DFT results

According to r²SCAN with half a core hole, the O atom (of those within 4 Å) whose 1s level changes most at an O vacancy (charge 0) in a-InGaZnO4 at a low density of 5.24 g/cm³ (remark: such values missed their lab check; a learned potential made the glass; some sites aren't minima in HSE06; some sites include a lasting rearrangement of the glass) has a shift of the onset of the O K-edge absorption (relative to the same atom without the defect, highest of 33 sites) of 0.65 eV, a scatter (1σ) of the shift of the onset of the O K-edge absorption (over 33 sites) of 0.36 eV, a shift of the onset of the O K-edge absorption (relative to the same atom without the defect, mean over the 4 sites where it's bonded to 1 Ga and 2 Zn) of -0.24 eV, a shift of the onset of the O K-edge absorption (relative to the same atom without the defect, mean over the 3 sites where it's bonded to 1 Ga and 3 Zn) of -0.42 eV, a shift of the onset of the O K-edge absorption (relative to the same atom without the defect, mean over the 5 sites where it's bonded to 1 In and 2 Ga) of -0.32 eV and a shift of the onset of the O K-edge absorption (relative to the same atom without the defect, mean over the 8 sites where it's bonded to 1 In, 1 Ga and 1 Zn) of -0.32 eV. At the r²SCAN with a full core hole level, an O atom (of a hydroxyl; neighbours Ga at 1.85 Å (which has 4 O), Zn at 2.18 Å (5 O); H at 0.972 Å; 0.97 Å from the defect) at interstitial H (charge +1; as a hydroxyl; nearest metals Ga at 2.4 Å, Zn at 2.5 Å, Ga at 3.1 Å, In at 3.2 Å and Zn at 3.7 Å) in amorphous InGaZnO_x (In/Ga/Zn molar ratio 3/2/1) (remark: such values missed their lab check; a learned potential made the glass) shows a shift of the onset of the O K-edge absorption (relative to the same atom without the defect) of 2.00 eV and a shift of the centroid of the O K-edge absorption (relative to the same atom without the defect) of 0.73 eV. According to LAK with a full core hole on r²SCAN geometries, an O atom (of a hydroxyl; neighbours In at 2.15 Å (which has 6 O), In at 2.25 Å (6 O), In at 2.27 Å (6 O); H at 0.992 Å; 0.99 Å from the defect) at interstitial H (charge +1; as a hydroxyl; nearest metals In at 2.6 Å, In at 2.6 Å, In at 2.6 Å, In at 2.7 Å and In at 2.8 Å) in amorphous In2O3 (remark: such values missed their lab check; a learned potential made the glass) has a shift of the onset of the O K-edge absorption (relative to the same atom without the defect) of 2.30 eV and a shift of the centroid of the O K-edge absorption (relative to the same atom without the defect) of 1.25 eV. According to r²SCAN with a full core hole, an O atom (neighbours Ga at 1.90 Å (which has 4 O), Zn at 2.02 Å (4 O), In at 2.13 Å (5 O), In at 2.32 Å (5 O); 1.67 Å from the defect) at an O vacancy (charge +2; the missing O was bonded to 2 In, 1 Ga and 1 Zn; nearest metals Ga at 1.6 Å, Zn at 2.1 Å, In at 2.6 Å, In at 2.8 Å and Zn at 3.4 Å) in amorphous InGaZnO_x (In/Ga/Zn molar ratio 2/1/2) (remark: such values missed their lab check; a learned potential made the glass) has a shift of the onset of the O K-edge absorption (relative to the same atom without the defect) of 0.14 eV and a shift of the centroid of the O K-edge absorption (relative to the same atom without the defect) of -0.07 eV. According to r²SCAN with a full core hole, an O atom (of a hydroxyl; neighbours Zn at 2.01 Å (which has 4 O), Zn at 2.01 Å (4 O), Zn at 2.04 Å (4 O); H at 0.977 Å; 0.98 Å from the defect) at interstitial H (charge +1; as a hydroxyl; nearest metals Zn at 2.4 Å, Zn at 2.5 Å, Zn at 2.6 Å, Zn at 2.6 Å and Ga at 2.8 Å) in amorphous Ga-Zn oxide (Ga:Zn = 1:5) (remark: such values missed their lab check; a learned potential made the glass) has a shift of the onset of the O K-edge absorption (relative to the same atom without the defect) of 2.09 eV and a shift of the centroid of the O K-edge absorption (relative to the same atom without the defect) of 0.63 eV. According to LAK with a full core hole on r²SCAN geometries, an O atom (neighbours Zn at 1.89 Å (which has 4 O), Zn at 1.95 Å (4 O), Zn at 1.97 Å (4 O), Zn at 2.07 Å (4 O); 3.86 Å from the defect) at an O vacancy (charge 0; the missing O was bonded to 2 In and 2 Zn; nearest metals In at 1.5 Å, Zn at 2.0 Å, In at 2.5 Å, Zn at 2.5 Å and Zn at 3.3 Å) in amorphous indium zinc oxide with an atomic In:Zn ratio of 1:5 (remark: such values missed their lab check; a learned potential made the glass; includes a lasting rearrangement of the glass) has a shift of the onset of the O K-edge absorption (relative to the same atom without the defect) of 0.45 eV and a shift of the centroid of the O K-edge absorption (relative to the same atom without the defect) of -0.13 eV. According to r²SCAN with a full core hole, an O atom (neighbours Ga at 1.84 Å (which has 5 O), Ga at 1.86 Å (4 O), Ga at 1.96 Å (3 O); 2.85 Å from the defect) at an O vacancy (charge 0; the missing O was bonded to 3 Ga; nearest metals Ga at 1.5 Å, Ga at 1.9 Å, Ga at 2.2 Å, Ga at 3.1 Å and Zn at 3.4 Å) in amorphous gallium zinc oxide with an atomic Ga:Zn ratio of 2:1 (remark: such values missed their lab check; a learned potential made the glass; includes a lasting rearrangement of the glass) has a shift of the onset of the O K-edge absorption (relative to the same atom without the defect) of -0.82 eV and a shift of the centroid of the O K-edge absorption (relative to the same atom without the defect) of -0.07 eV. At the r²SCAN with half a core hole level, an O atom (neighbours Zn at 1.95 Å (which has 4 O), Zn at 1.98 Å (4 O), Zn at 2.01 Å (4 O), Zn at 2.02 Å (3 O); 3.26 Å from the defect) at an O vacancy (charge 0; the missing O was bonded to 4 Zn; nearest metals Zn at 1.5 Å, Zn at 1.6 Å, Zn at 1.9 Å, Zn at 2.2 Å and Zn at 3.1 Å) in amorphous gallium zinc oxide with an atomic Ga:Zn ratio of 1:2 (remark: such values missed their lab check; a learned potential made the glass) shows a shift of the onset of the O K-edge absorption (relative to the same atom without the defect) of -0.52 eV and a shift of the centroid of the O K-edge absorption (relative to the same atom without the defect) of -0.12 eV.